Calculated properties

Task: estimate the r²SCAN result for La2Mg2Ag9In in C222.
Answer: electronic DOS at the Fermi energy 0.49 per eV per atom

Task: estimate the r²SCAN result for AgCuTiSe3 in P21/m.
Answer: nearest-neighbour bond length d(Cu–Se) 2.34 Å, nearest-neighbour bond length d(Ti–Se) 2.51 Å and nearest-neighbour bond length d(Ag–Se) 2.76 Å

Q: What does r²SCAN give for Y2Ni4ZnSn3 in P-4m2?
A: The 5s orbital population per Sn atom (occupied states) is 1.4, the occupied Sn 5s band center relative to the Fermi level is -8.02 eV, the 5p orbital population per Sn atom (occupied states) is 3.2 and the occupied Sn 5p band center relative to the Fermi level is -3.07 eV.

Task: estimate the r²SCAN result for Ba2PtCu6Ga in R-3m.
Answer: incompressibility 74 GPa

Q: What does r²SCAN give for ScCoAs2 in P4/nmm?
A: The bandwidth of hyperbolic dispersion is 0.00 eV and the average interband ε₂ between 800 and 2500 nm is 51.

Task: estimate the r²SCAN result for Hf2CoZn in P4/mmm.
Answer: nearest-neighbour bond length d(Hf–Co) 2.76 Å and nearest-neighbour bond length d(Hf–Zn) 2.84 Å

Q: What does r²SCAN give for NpGa4 in Imma?
A: The magnetic moment is 0.00 μB per atom.

Task: estimate the r²SCAN result for α-triphosphorus pentanitride in C2/c.
Answer: avg. Bader vol. (P) 3.5 Å3 and avg. Bader vol. (N) 17.5 Å3